Simulation summary

OsPt4 [R-3m], neutral Pt vacancy (next to 12 Pt), 35-atom cell, Pt-rich / rev-vdW-DF2 (remark: doubtful: it includes the strain energy of another functional's geometry) / E<sub>form</sub> 1.12 eV